compound	space group	case	method	remark	result
BaPtAl2	R3m	-	hybrid DFT (HSE06)	-	near-Fermi-level density of states (DOS, window half-width ≈ 0.4 eV) 0.581 states/eV per atom
GaAlNAs	Pmn2₁	substitutional Sn on the Al site, 1 in 8	SCAN	-	near-Fermi-level density of states (DOS, window half-width ≈ 0.4 eV) 0.118 states/eV per atom
Zr₂Pd₉Ge	P4/mmm	neutral Zr-on-Pd antisite defect (site 4 of 4), 24-atom cell	r2SCAN+SOC	-	near-Fermi-level density of states (DOS, window half-width ≈ 0.4 eV) 0.345 states/eV per atom
AgAl4	I4/mmm	-	vdW-DF2	doubtful	near-Fermi-level density of states (DOS, window half-width ≈ 0.4 eV) 0.371 states/eV per atom
ZrNbGa	I4/mmm	substitutional Al on the Ga site, 1 in 10	DFT-PBEsol	-	near-Fermi-level density of states (DOS, window half-width ≈ 0.4 eV) 0.776 states/eV per atom
tetragonal YC2	I4/mmm	-	r2SCAN-L	-	near-Fermi-level density of states (DOS, window half-width ≈ 0.4 eV) 0.266 states/eV per atom
La₂RuNi₃	R3̄m	-	hybrid DFT (HSE06)	-	near-Fermi-level density of states (DOS, window half-width ≈ 0.4 eV) 0.525 states/eV per atom
Ta₂V₃Ni	R3̄m	substitutional Nb on the Ta site, 1 in 8	DFT-PBEsol	-	near-Fermi-level density of states (DOS, window half-width ≈ 0.4 eV) 1.133 states/eV per atom
Pt₃Al	I4/mcm	substitutional Pd on the Pt site (site 1 of 2), 1 in 24	hybrid DFT (HSE06)	-	near-Fermi-level density of states (DOS, window half-width ≈ 0.4 eV) 0.398 states/eV per atom
VNbO₄	P6̄m2	neutral Nb-on-vanadium antisite defect, 24-atom cell	r2SCAN+D3(BJ)	-	near-Fermi-level density of states (DOS, window half-width ≈ 0.4 eV) 0.473 states/eV per atom; spin polarisation in the vicinity of the Fermi level -10.71 %; total spin moment ms of the cell 3.733 μ_B; maximum spin magnetic moment on a single atom 1.079 μ_B
Nb5Si3	Fmmm	Li substituting for Si (site 2 of 3), 1 in 12	DFT (r2SCAN)	-	near-Fermi-level density of states (DOS, window half-width ≈ 0.4 eV) 0.350 states/eV per atom
Co₃Si	P6₃/mmc	substitutional W on the Si site, 1 in 6	r2SCAN+rVV10	-	near-Fermi-level density of states (DOS, window half-width ≈ 0.4 eV) 1.040 states/eV per atom
Ge₇C	Pmm2	-	DFT (r2SCAN)	-	near-Fermi-level density of states (DOS, window half-width ≈ 0.4 eV) 0.062 states/eV per atom
PdNi₃Se₆	R3	neutral native Pd interstitial, 30-atom cell	HSEsol	-	near-Fermi-level density of states (DOS, window half-width ≈ 0.4 eV) 0.445 states/eV per atom
Ca₃Mg₂Ag	C2/m	neutral interstitial H atom, 36-atom cell	optB88-vdW	-	near-Fermi-level density of states (DOS, window half-width ≈ 0.4 eV) 0.702 states/eV per atom
A15 triniobium germanide	-	substitutional Sc on the Nb site, 8.33% Sc	DFT (r2SCAN)	-	near-Fermi-level density of states (DOS, window half-width ≈ 0.4 eV) 0.999 states/eV per atom
FeB (iron monoboride)	Cmcm	substitutional Au on the Fe site, 1 in 12	mTASK	-	near-Fermi-level density of states (DOS, window half-width ≈ 0.4 eV) 0.416 states/eV per atom; spin polarisation in the vicinity of the Fermi level -36.63 %; total spin moment ms of the cell 24.37 μ_B; maximum spin magnetic moment on a single atom 2.565 μ_B
NiP₂ (nickel diphosphide)	Pnnm	-	DFT (r2SCAN)	-	near-Fermi-level density of states (DOS, window half-width ≈ 0.4 eV) 0.217 states/eV per atom
BaBi₄O₆Br₂	I4/mmm	neutral native O interstitial, 26-atom cell	DFT (LDA)	-	near-Fermi-level density of states (DOS, window half-width ≈ 0.4 eV) 0.183 states/eV per atom
V₄FeGe₃	I4/mcm	-	DFT (r2SCAN)	-	near-Fermi-level density of states (DOS, window half-width ≈ 0.4 eV) 0.704 states/eV per atom; spin polarisation in the vicinity of the Fermi level -3.26 %; maximum spin magnetic moment on a single atom 2.739 μ_B
Ta3Ru	Pm-3n	Zr substituting for Ta, 1 in 24	DFT-PBEsol	-	near-Fermi-level density of states (DOS, window half-width ≈ 0.4 eV) 0.645 states/eV per atom
YScSb₂	R3̄m	substitutional Ba on the Y site, 1 in 7	MS1	-	near-Fermi-level density of states (DOS, window half-width ≈ 0.4 eV) 0.188 states/eV per atom
TiCrN₂	P3̄m1	substitutional Sn on the Cr site (site 1 of 2), 1 in 12	hybrid DFT (HSE06)	not the ground state	near-Fermi-level density of states (DOS, window half-width ≈ 0.4 eV) 0.185 states/eV per atom; spin polarisation in the vicinity of the Fermi level -18.14 %; total spin moment ms of the cell 28.99 μ_B; maximum spin magnetic moment on a single atom 2.664 μ_B
VPd₅As	P4/mmm	neutral Pd-site vacancy (12-fold site), 28-atom cell	DFT-PBEsol	-	near-Fermi-level density of states (DOS, window half-width ≈ 0.4 eV) 0.801 states/eV per atom; spin polarisation in the vicinity of the Fermi level 57.91 %; maximum spin magnetic moment on a single atom 1.567 μ_B
Zr₂TiGa₂	C2/m	substitutional Hf on the Ti site, 1 in 7	optB88-vdW	-	near-Fermi-level density of states (DOS, window half-width ≈ 0.4 eV) 0.938 states/eV per atom
Ba₂PtGa	R3m	neutral Pt-site vacancy, 28-atom cell	hybrid DFT (HSE06)	-	near-Fermi-level density of states (DOS, window half-width ≈ 0.4 eV) 0.781 states/eV per atom
Zr₂Ti₄MoN₇	P1̄	-	DFT-PBEsol	-	near-Fermi-level density of states (DOS, window half-width ≈ 0.4 eV) 0.438 states/eV per atom
YZrCu₄Si₄	P4/mmm	substitutional Fe on the Cu site, 6.25% Fe	hybrid DFT (HSE06)	-	near-Fermi-level density of states (DOS, window half-width ≈ 0.4 eV) 0.185 states/eV per atom; spin polarisation in the vicinity of the Fermi level -5.41 %; total spin moment ms of the cell 1.912 μ_B; maximum spin magnetic moment on a single atom 2.300 μ_B
V4InC2As	P-6m2	-	DFT (LDA)	-	near-Fermi-level density of states (DOS, window half-width ≈ 0.4 eV) 0.643 states/eV per atom
Ca5Zn2Al	Fmmm	neutral Al-on-Zn antisite, 32-atom cell	r2SCAN+D3(BJ)	-	near-Fermi-level density of states (DOS, window half-width ≈ 0.4 eV) 0.772 states/eV per atom
Sr₂Pd₅Au₅	Pmmm	substitutional Na on the Sr site (next to 6 Au and 12 Pd), 1 in 4	SCAN+rVV10	-	near-Fermi-level density of states (DOS, window half-width ≈ 0.4 eV) 0.515 states/eV per atom
B2 TiCo	-	substitutional Bi on the Ti site, 1 in 16	r2SCAN+rVV10	-	near-Fermi-level density of states (DOS, window half-width ≈ 0.4 eV) 0.602 states/eV per atom; spin polarisation in the vicinity of the Fermi level 67.82 %; total spin moment ms of the cell 15.88 μ_B; maximum spin magnetic moment on a single atom 1.466 μ_B